Computed values

Sb solute atom at the [0001]-tilt Σ7 (21$\bar{3}$0) symmetric GB in hexagonal close-packed Ru, most stable solute configuration, Γ = 1/0.61 atoms/nm² | r2SCAN | shortest Sb-Ru distance from the solute 2.69 Å | Bader charge of the Sb solute 0.37 e | Voronoi volume of the Sb solute 17.5 Å³